First-principles data

Compound, System, Theory, Remark, Result
the gas-phase oxygen transfer RhCl(PF3)2 + N2O → RhOCl(PF3)2 + N2, -, PBE0-D3(BJ)//ωB97X-D3(BJ), "the same calculation in ωB97M-V missed its lab check on activation energies; a lower saddle may exist; part of the path wasn't followed, so the barrier may be higher; a far lower saddle may exist", "activation enthalpy on the triplet pathway at 298 K, separated-reactant reference 159.6 kJ/mol"
the gas-phase ligand exchange RhF6 + Ga(CH3)3 → Rh(CH3)F5 + Ga(CH3)2F, -, PW6B95-D3(BJ)//ωB97X-D3(BJ), not checked against measurements; one step's saddle wasn't found in DFT, "quartet-path TS enthalpy at 298 K, elementary step 1 of 2, from separated reactants -310.6 kJ/mol"
ligand redistribution SiH2I2(g) + TiCl4(g) → SiHClI2(g) + TiHCl3(g), -, PBE0-D3(BJ)//ωB97X-D3(BJ), "not checked against measurements; part of the path wasn't followed, so the barrier may be higher", H(TS) − ΣH(isolated reactants) at 298 K for the singlet path 91.9 kJ/mol
the gas-phase reaction CoCp(CO)2 + SiF(OSiH3)3 → CoF(CO)2 + Si(OSiH3)3(cyclo[CHCHCHCHCH]), second reactant: a molecular model of a fluoride; surface modeled: silica, r2SCAN-D4//ωB97X-D3(BJ), "not checked against measurements; another of the model's groups binds in the highest saddle, which may lie too low", H(TS) − H(separated reactants) at 298 K for triplet step 2 of 2 191.5 kJ/mol